Calculated properties

- In-Ga-Zn oxide (amorphous, 3:1:1 metal atomic ratio), In atom (bonded to 5 O at 2.04 to 2.20 Å), pristine structure from quench run 6: r2SCAN meta-GGA (remark: such values missed their lab check, which had only other elements; a learned potential made the glass) QCC C_Q for In-115 322 MHz, EFG asymmetry parameter η 0.60
- amorphous In-Zn oxide (In:Zn = 5:1), In atom (bonded to 6 O; to 5 O without the defect; 2.68 Å from the defect) at interstitial H (charge -1; as a hydroxyl; nearest metals In at 2.4 Å, Zn at 2.5 Å, In at 2.7 Å, In at 2.9 Å and In at 2.9 Å): HSE06 on r2SCAN geometries (remark: such values missed their lab check, which had only other elements; a learned potential made the glass; it may ionize in a larger cell; metals trap two of the electrons, and in HSE06 such forms are almost never as stable as charge +1; the sign means little, as η is near 1) QCC C_Q for In-115 187 MHz
- amorphous indium-zinc oxide (2:1 In:Zn), In atom (bonded to 5 O and 1 H; to 6 O without the defect; 2.26 Å from the defect) at an O vacancy holding two H (charge +2; as one H on metal and a hydroxyl; the missing O was bonded to 4 In; nearest metals In at 2.1 Å, In at 2.3 Å, In at 2.3 Å, In at 2.7 Å and Zn at 3.7 Å): r2SCAN meta-GGA (remark: such values missed their lab check, which had only other elements; a learned potential made the glass) QCC C_Q for In-115 267 MHz, EFG asymmetry parameter η 0.65
- amorphous In-Ga-Zn oxide (In:Ga:Zn = 10:1:1), In atom (bonded to 5 O at 2.11 to 2.17 Å), defect-free, quenched sample 6: HSE06 on r2SCAN geometries (remark: such values missed their lab check, which had only other elements; a learned potential made the glass) QCC C_Q for In-115 267 MHz
- amorphous In-Zn oxide (In:Zn = 1:1), In atom (bonded to 5 O and 1 H; to 6 O without the defect; 1.95 Å from the defect) at an O vacancy with one H 4.6 Å away (charge -1; as H on metal; the missing O was bonded to 3 In and 1 Zn; the metals nearest to the vacant site are In at 1.7 Å, In at 2.3 Å, In at 2.5 Å, In at 2.5 Å and Zn at 3.5 Å): HSE06 on r2SCAN geometries (remark: such values missed their lab check, which had only other elements; a learned potential made the glass; it may ionize in a larger cell; metals trap two of the electrons, and in HSE06 such forms are almost never as stable as charge +1) QCC C_Q for In-115 116 MHz
- amorphous In2O3, In atom (bonded to 5 O and 1 H; to 6 O without the defect; 1.92 Å from the defect) at an O vacancy with one H 3.8 Å away (charge -1; as H on metal; the missing O was bonded to 3 In; the metals nearest to the vacant site are In at 1.8 Å, In at 1.9 Å, In at 2.2 Å, In at 3.5 Å and In at 3.5 Å): LAK on r2SCAN geometries (remark: such values missed their lab check, which had only other elements; a learned potential made the glass; it may ionize in a larger cell; metals trap two of the electrons, and in HSE06 such forms are almost never as stable as charge +1) QCC C_Q for In-115 -145 MHz
- amorphous indium-gallium oxide (2:1 In:Ga), In atom (neighbours O at 2.06, 2.06, 2.07 and 2.17 Å; nearest metal Ga at 3.15 Å; 2.32 Å from the defect) at an O vacancy (charge +2; the missing O was bonded to 2 In and 1 Ga; nearest metals Ga at 2.0 Å, In at 2.3 Å, In at 2.6 Å, Ga at 2.9 Å and Ga at 3.7 Å): LAK on r2SCAN geometries (remark: such values missed their lab check, which had only other elements; a learned potential made the glass) QCC C_Q for In-115 209 MHz, EFG asymmetry parameter η 0.32
- amorphous indium-gallium oxide (3:1 In:Ga), In atom (bonded to 5 O; 3.41 Å from the defect) at interstitial H (charge -1; as H on metal; nearest metals In at 1.8 Å, In at 1.9 Å, Ga at 2.8 Å, In at 3.1 Å and In at 3.4 Å): LAK on r2SCAN geometries (remark: such values missed their lab check, which had only other elements; a learned potential made the glass; usually not the lowest form at this charge; the sign means little, as η is near 1) QCC C_Q for In-115 -235 MHz